DFT results

crystal, space group, functional, remark, ΔE_mix vs. P4/mmm NbPtAl2 and P4/mmm TaPtAl2 [meV atom⁻¹]
TaNb2Pt3Al6, Cmmm, DFT-PBEsol, doubtful: the cell and its end members may not have kept one structure, 0.779
Ta2NbPt3Al6, Cmmm, DFT-PBEsol, doubtful: the cell and its end members may not have kept one structure, 0.598